Calculated properties

Task: estimate the PBE result for CdPbSSe [R3m] (-1% uniaxial strain along [0001]).
Answer: energy relative to the unstrained cell 0.454 meV/atom and uniaxial stress, positive in tension -0.553 GPa

Q: What does rev-vdW-DF2 give for PbSi3C3Sn [P3m1] (+1.6% biaxial strain in the (0001) plane)?
A: The energy relative to the unstrained cell is 8.852 meV/atom and the mean in-plane stress, positive in tension is 5.708 GPa.

Q: What does PET-OMAD-S (machine-learned potential) give for dolomite CaMgC2O6 [R-3] (-2.4% biaxial strain in the (0001) plane)?
A: The energy relative to the unstrained cell is 7.910 meV/atom and the mean in-plane stress, positive in tension is -5.043 GPa.

Task: estimate the EAM (force field) result for FePtNi6 [Fm-3m] (-4.5% uniaxial strain along [111], other dimensions held).
Answer: energy relative to the unstrained cell 27.31 meV/atom and uniaxial stress, positive in tension -18.36 GPa

Task: estimate the SevenNet-l3i5 (machine-learned potential) result for GeNi2Si [Pmc2_1] (+1.5% biaxial strain in the (001) plane).
Answer: energy relative to the unstrained cell 2.349 meV/atom and mean in-plane stress, positive in tension 1.968 GPa

Task: estimate the PBE+D3(BJ) result for Ga4S2SeTe [P3m1] (-2% biaxial strain in the (0001) plane).
Answer: energy relative to the unstrained cell 7.424 meV/atom and mean in-plane stress, positive in tension -2.419 GPa

Q: What does EAM (force field) give for Pt2NiAg2Cu7 [Pmm2] (+2% biaxial strain in the (001) plane, other dimensions held)?
A: The energy relative to the unstrained cell is 7.367 meV/atom and the mean in-plane stress, positive in tension is 4.406 GPa.

Task: estimate the Stillinger-Weber (force field) result for a two-dimensional structure of Mo2S4SeTeW (+1.5% biaxial strain in its plane).
Answer: energy relative to the unstrained cell 5.139 meV/atom and mean in-plane stress, positive in tension 1.752 N/m

Task: estimate the PBEsol result for O6Si2Zr [C222] (-3% uniaxial strain along [010], other dimensions held).
Answer: energy relative to the unstrained cell 6.434 meV/atom and uniaxial stress, positive in tension -3.632 GPa

Task: estimate the PET-OMat-S (machine-learned potential) result for IrPdSi4Ti2 [Pm] (+1.5% uniaxial strain along [010]).
Answer: energy relative to the unstrained cell 1.038 meV/atom and uniaxial stress, positive in tension 1.489 GPa

Q: What does LDA give for Ge2C3 [R3m] (-3% biaxial strain in the (0001) plane)?
A: The energy relative to the unstrained cell is 27.84 meV/atom and the mean in-plane stress, positive in tension is -14.64 GPa.

Task: estimate the PET-MAD-S 1.6 (machine-learned potential) result for Al5V [R-3c] (+1% biaxial strain in the (0001) plane).
Answer: energy relative to the unstrained cell 1.757 meV/atom and mean in-plane stress, positive in tension 1.832 GPa

Task: estimate the PET-MAD-S 1.6 (machine-learned potential) result for CInScZr [P-6m2] (-3% biaxial strain in the (10-10) plane, other dimensions held).
Answer: energy relative to the unstrained cell 25.27 meV/atom and mean in-plane stress, positive in tension -7.749 GPa

Q: What does SevenNet-0 (machine-learned potential) give for GeMoSi7W3 [I4mm] (-1.5% biaxial strain in the (110) plane)?
A: The energy relative to the unstrained cell is 5.577 meV/atom and the mean in-plane stress, positive in tension is -4.324 GPa.

Q: What does LDA give for Cs2I6PbSn [Pmc2_1] (-0.75% biaxial strain in the (001) plane)?
A: The energy relative to the unstrained cell is 0.366 meV/atom and the mean in-plane stress, positive in tension is -0.181 GPa.

Task: estimate the PET-OMAD-S (machine-learned potential) result for MoO12W3 [P4] (-2% biaxial strain in the (001) plane).
Answer: energy relative to the unstrained cell 5.463 meV/atom and mean in-plane stress, positive in tension -3.449 GPa

Q: What does PET-OMat-S (machine-learned potential) give for C5Ta4Zr [C2/m] (-1.2% biaxial strain in the (001) plane)?
A: The energy relative to the unstrained cell is 6.583 meV/atom and the mean in-plane stress, positive in tension is -7.705 GPa.

Q: What does PBEsol give for Ge5Si3 [Pmm2] (-0.75% uniaxial strain along [100])?
A: The energy relative to the unstrained cell is 0.537 meV/atom and the uniaxial stress, positive in tension is -1.048 GPa.

Task: estimate the PET-OMat-S (machine-learned potential) result for Li4CoF7 [F-43m] (+0.75% biaxial strain in the (001) plane).
Answer: energy relative to the unstrained cell 0.222 meV/atom and mean in-plane stress, positive in tension 0.304 GPa

Task: estimate the PBE result for Al2InN4Sc [P2/m] (+2% biaxial strain in the (001) plane, other dimensions held).
Answer: energy relative to the unstrained cell 12.79 meV/atom and mean in-plane stress, positive in tension 9.719 GPa

Q: What does PBE give for Li2BiAsF12 [P-1] (+1.6% biaxial strain in the (001) plane, other dimensions held)?
A: The energy relative to the unstrained cell is 0.800 meV/atom and the mean in-plane stress, positive in tension is 0.543 GPa.

Task: estimate the r2SCAN result for ScTaO4 [Pnc2] (-0.8% uniaxial strain along [001]).
Answer: energy relative to the unstrained cell 0.427 meV/atom and uniaxial stress, positive in tension -1.465 GPa

Q: What does r2SCAN give for a sheet of WS2 (+1% uniaxial strain along a shortest lattice vector)?
A: The energy relative to the unstrained cell is 1.230 meV/atom and the uniaxial stress, positive in tension is 1.422 N/m.

Task: estimate the PET-OMat-S (machine-learned potential) result for AlGaO4Zn [R3m] (+2.25% shear strain between [11-20] and [1-100]).
Answer: energy relative to the unstrained cell 0.841 meV/atom and shear stress 1.085 GPa